Computed values

With PBE+D3, we obtain for As2In7P5 in #44 (Imm2 order with 48% unlike pairs) an energy relative to the Imm2 order with 29% unlike pairs of -0.624 meV/atom.